Computed values

Crystal, Space group, System, Functional, Result
(100)-oriented Y5InTe4 surface, I4/m, 9.6 Å thick, optB86b-vdW, D(E) averaged from about 0.2 eV below to about 0.2 eV above EF 0.552 states/eV per atom
Ti2PS2, R-3m, "two-dimensional crystal, 1-layer", HSE06+D3(BJ), D(E) averaged from about 0.2 eV below to about 0.2 eV above EF 0.379 states/eV per atom
(110)-oriented Mg2Sc2Cu surface, I4/mmm, 4.6 Å thick, HSE06 hybrid DFT, D(E) averaged from about 0.2 eV below to about 0.2 eV above EF 0.624 states/eV per atom
CoGa2, I4/mmm, -, HSE06 hybrid DFT, D(E) averaged from about 0.2 eV below to about 0.2 eV above EF 0.409 states/eV per atom
(11-20)-oriented Ru7Co surface, P-6m2, 5.4 Å thick, GGA-PBEsol, D(E) averaged from about 0.2 eV below to about 0.2 eV above EF 1.532 states/eV per atom; spin polarization near the Fermi level -4.67 %; largest on-site spin moment 1.672 μ_B
NbMoSe4, C2/m, "sheet, 2 layers", mBEEF, D(E) averaged from about 0.2 eV below to about 0.2 eV above EF 0.523 states/eV per atom
TiBi4, C2/c, -, HSE06 hybrid DFT, D(E) averaged from about 0.2 eV below to about 0.2 eV above EF 0.494 states/eV per atom
(100)-oriented Y5PtS4 surface, I4/mmm, 3.9 Å thick, HSE06 hybrid DFT, D(E) averaged from about 0.2 eV below to about 0.2 eV above EF 0.989 states/eV per atom
(001)-oriented Ta5Nb6Pd surface, Immm, 20.6 Å thick, GGA-PBEsol, D(E) averaged from about 0.2 eV below to about 0.2 eV above EF 1.056 states/eV per atom
(10-11)-oriented CaSn2Bi2 surface, R-3m, 11.6 Å thick, TM, D(E) averaged from about 0.2 eV below to about 0.2 eV above EF 0.465 states/eV per atom
(010)-oriented NbRh surface, P2_1/m, 11.4 Å thick, optPBE-vdW, D(E) averaged from about 0.2 eV below to about 0.2 eV above EF 1.018 states/eV per atom
(100)-oriented PdPtGe surface, I-4m2, 7.9 Å thick, r²SCAN+SOC, D(E) averaged from about 0.2 eV below to about 0.2 eV above EF 0.585 states/eV per atom